Simulation summary

| Crystal | Symmetry | System | Functional | Remark | Equilibrium charge state q at the dislocation core for E_F = E_VBM + E_g/2 [e] | Lowest-formation-energy charge state in the bulk crystal, E_F at midgap [e] | Core-site defect level (+1/0) above bulk E_v [eV] | Core-site defect level (0/-1) above bulk E_v [eV] | Fermi level above the bulk VBM at which the defect in the bulk changes between charge states +2 and +1 [eV] | Fermi level above the bulk VBM at which the defect in the bulk changes between charge states +1 and 0 [eV] |
|---|---|---|---|---|---|---|---|---|---|---|
| GaN | P63mc | Mn on Ga's site at the perfect basal screw dislocation, Burgers vector 1/3⟨11-20⟩, line along ⟨11-20⟩, core structure: shuffle set, in the middle of a six-membered ring, one defect per 12.7 Å of line | HSE06 on r²SCAN geometries | not checked against measurements | 0.00 | 0.00 | 0.66 | 2.02 | 0.45 | 0.86 |